GGA-PBE predicts that TiO2 (anatase) (uniaxially strained by -2.25% along [001], zero transverse strain) has an energy relative to the unstrained cell of 3.887 meV/atom and a uniaxial stress, positive in tension of -4.331 GPa.
MACE-MPA-0 (machine-learned potential) predicts that O4 Si1 Sn1 (Pnc2) (applied [001]–[010] shear of +3.38%) has an energy relative to the unstrained cell of 1.246 meV/atom and a shear stress of 1.200 GPa.
MACE-MPA-0 (machine-learned potential) gives Co1 Ni1 Pt1 (Imm2) (+2% biaxial strain in (001), no Poisson relaxation) an energy relative to the unstrained cell of 15.46 meV/atom and a mean in-plane stress, positive in tension of 9.194 GPa.
GGA-PBEsol gives Bi4P2Te5Se (P3m1) (+1% biaxial strain in the (10-10) plane) an energy relative to the unstrained cell of 1.392 meV/atom and a mean in-plane stress, positive in tension of 0.761 GPa.
PET-OMAD-S (machine-learned potential) gives 24R-SiC (-1.5% biaxial strain parallel to (0001)) an energy relative to the unstrained cell of 8.522 meV/atom and a mean in-plane stress, positive in tension of -9.009 GPa.
MEAM (force field) predicts that CoPd (Pm) (+6.75% shear strain between [001] and [010]) has an energy relative to the unstrained cell of 14.33 meV/atom and a shear stress of 5.206 GPa.
GGA-PBEsol predicts that Al1 Ga3 O6 (Cm) (+0.75% biaxial strain parallel to (001)) has an energy relative to the unstrained cell of 1.050 meV/atom and a mean in-plane stress, positive in tension of 2.504 GPa.
r²SCAN+D3(BJ)-ATM predicts that InGaAl2N4 (I-4) (-2.4% uniaxial strain along [100]) has an energy relative to the unstrained cell of 3.299 meV/atom and a uniaxial stress, positive in tension of -3.616 GPa.
GGA-PBE predicts that C2 Mo1 Si1 (P6_3mc) (+2% biaxial strain parallel to (0001)) has an energy relative to the unstrained cell of 12.38 meV/atom and a mean in-plane stress, positive in tension of 8.268 GPa.
PET-OMat-S (machine-learned potential) gives Hg1 I4 Na2 (I-4) (+2% biaxial strain in (001), no Poisson relaxation) an energy relative to the unstrained cell of 1.527 meV/atom and a mean in-plane stress, positive in tension of 0.244 GPa.
GFN1-xTB (tight binding) gives Al1 Ga1 In2 N4 (P3m1) (uniaxially strained by +1.6% along [11-20], zero transverse strain) an energy relative to the unstrained cell of 1.380 meV/atom and a uniaxial stress, positive in tension of 2.076 GPa.
GGA-PBE gives Ga1 In3 N4 (Pm) (-2% biaxial strain parallel to (001)) an energy relative to the unstrained cell of 8.787 meV/atom and a mean in-plane stress, positive in tension of -4.756 GPa.
DFT-LDA predicts that B1 N1 (Fmm2) (-1.2% biaxial strain parallel to (010)) has an energy relative to the unstrained cell of 9.156 meV/atom and a mean in-plane stress, positive in tension of -14.31 GPa.
PET-MAD-S 1.6+D3(BJ) (machine-learned potential) gives Al3 Ga1 N4 (P3m1) (applied [1-100]–[0001] shear of +1.5%) an energy relative to the unstrained cell of 0.855 meV/atom and a shear stress of 1.693 GPa.
r²SCAN gives Li2SbNbO6 (R-3) (+2% uniaxial strain along [11-20], other dimensions held) (remark: doubtful: it includes the strain energy of another functional's geometry) an energy relative to the unstrained cell of 4.195 meV/atom.
GGA-PBE gives Bi1 Li1 O6 Ti2 (Pmm2) (uniaxially strained by -1.2% along [100]) an energy relative to the unstrained cell of 0.551 meV/atom and a uniaxial stress, positive in tension of -1.123 GPa.